DFT results

## K3Pd2H4 [Cmcm, #63]
r²SCAN results
average partial charge on potassium by Bader partitioning: 0.72 e
average partial charge on palladium by Bader partitioning: -0.35 e
average partial charge on hydrogen by Bader partitioning: -0.36 e

## K2Cu3As4O12 [C2/m, #12]
r2SCAN+U results
average partial charge on potassium by Bader partitioning: 0.88 e
average partial charge on copper by Bader partitioning: 1.27 e
average partial charge on arsenic by Bader partitioning: 2.28 e
average partial charge on oxygen by Bader partitioning: -1.22 e